Simulation summary

Within LAK, CoPtSn8 [#21] (remark: doubtful: it includes the strain energy of another functional's geometry) is found to have an alloy formation enthalpy from the Ccce parent compounds PtSn4 and CoSn4 of 8.975 meV/atom.